First-principles data

At the r2SCAN meta-GGA level, diffusion of the pair of substitutional Cl and a vacancy on Rh sites along the Σ5 (310)[001] symmetric tilt grain boundary in CsCl-type RhAl (remark: not checked against measurements) shows an energy change on moving the defect from bulk RhAl to the boundary (negative if energetically favourable) of -2.19 eV.